{"compound": "La4CuSb4", "space_group": "P42/nmc", "method": "DFT (r2SCAN)", "net magnetic moment μ [Bohr magnetons per atom]": 0.00}
{"compound": "BS", "space_group": "P-62c", "method": "r2SCAN+D4", "net magnetic moment μ [Bohr magnetons per atom]": 0.00}
{"compound": "ScAl2Ge", "space_group": "I4/mmm", "method": "DFT (r2SCAN)", "net magnetic moment μ [Bohr magnetons per atom]": 0.00}
{"compound": "Ta3NbSn", "space_group": "P4/nmm", "method": "DFT (r2SCAN)", "net magnetic moment μ [Bohr magnetons per atom]": 0.00}
{"compound": "Sc2ZrWRu4", "space_group": "R-3m", "method": "DFT (r2SCAN)", "net magnetic moment μ [Bohr magnetons per atom]": 0.00}
{"compound": "Na2Ta8C9", "space_group": "R-3m", "method": "DFT (r2SCAN)", "net magnetic moment μ [Bohr magnetons per atom]": 0.00}
{"compound": "Zn2GaO2N", "space_group": "Cmc21", "method": "DFT (r2SCAN)", "net magnetic moment μ [Bohr magnetons per atom]": 0.00}
{"compound": "KPt3Ga4", "space_group": "P4/mmm", "method": "DFT (r2SCAN)", "net magnetic moment μ [Bohr magnetons per atom]": 0.00}
{"compound": "CaSi4O9", "space_group": "P21", "method": "DFT (r2SCAN)", "net magnetic moment μ [Bohr magnetons per atom]": 0.00}
{"compound": "ZnPdF6", "space_group": "R-3", "method": "r2SCAN0", "net magnetic moment μ [Bohr magnetons per atom]": 0.00}
{"compound": "HgPtO2", "space_group": "P21/c", "method": "DFT (r2SCAN)", "net magnetic moment μ [Bohr magnetons per atom]": 0.00}
{"compound": "BaSrC3", "space_group": "C2/m", "method": "DFT (r2SCAN)", "net magnetic moment μ [Bohr magnetons per atom]": 0.00}
{"compound": "K2MgSiTe2Se2", "space_group": "P-421m", "method": "r2SCAN+rVV10", "net magnetic moment μ [Bohr magnetons per atom]": 0.00}
{"compound": "MgHg3Te4", "space_group": "I-42m", "method": "r2SCAN+rVV10", "net magnetic moment μ [Bohr magnetons per atom]": 0.00}
{"compound": "Th2CAs", "space_group": "R-3m", "method": "r2SCAN+rVV10", "net magnetic moment μ [Bohr magnetons per atom]": 0.00}
{"compound": "Zr2W3Re", "space_group": "R-3m", "method": "DFT (r2SCAN)", "net magnetic moment μ [Bohr magnetons per atom]": 0.00}
{"compound": "GaAl5O9", "space_group": "C2/m", "method": "DFT (r2SCAN)", "net magnetic moment μ [Bohr magnetons per atom]": 0.00}
{"compound": "Nb2OsAl3", "space_group": "P63/mmc", "method": "DFT-LDA", "net magnetic moment μ [Bohr magnetons per atom]": 0.00}
{"compound": "CuZnAl2GeSi2BN8", "space_group": "P2", "method": "hybrid DFT (HSE06)", "net magnetic moment μ [Bohr magnetons per atom]": 0.00}
{"compound": "AlSe2", "space_group": "P-3m1", "method": "r2SCAN+rVV10", "net magnetic moment μ [Bohr magnetons per atom]": 0.00}
{"compound": "LaNi3In2", "space_group": "P6/mmm", "method": "DFT (r2SCAN)", "net magnetic moment μ [Bohr magnetons per atom]": 0.00}
{"compound": "IrPd2B", "space_group": "Pnma", "method": "DFT (r2SCAN)", "net magnetic moment μ [Bohr magnetons per atom]": 0.00}
{"compound": "Ba5Zn3O", "space_group": "P4/mmm", "method": "r2SCAN+rVV10", "net magnetic moment μ [Bohr magnetons per atom]": 0.00}
{"compound": "MgAl2SiP4", "space_group": "Pmn21", "method": "r2SCAN+rVV10", "net magnetic moment μ [Bohr magnetons per atom]": 0.00}